The reaction Al* + NMe3(g) → Al(NMe3)* at a top Al atom (originally bonded to 6 F) on 6-fold site of α-AlF3(01-12) (1.92 nm² surface cell) was studied in ωB97M-V//r²SCAN+rVV10 (remark: not checked against measurements; a state may be metastable), where its reaction energy of ligand uptake equals -1.72 eV.
Within r²SCAN+rVV10, the reaction Hf* + N2H4(g) → Hf(N2H4)* at a top Hf atom (originally bonded to 6 F; already out on the surface, 6.3 Å from its lattice site) on HfO2(-111) (monoclinic, fluorinated surface, 18.3 F/nm²) (rebuilt surface, 1.31 nm² simulation cell) (remark: not checked against measurements; the surface has many rebuilt forms, and lower ones may exist; the surface is metastable, as it has a lower form) is found to have a reaction energy of ligand uptake of -1.67 eV.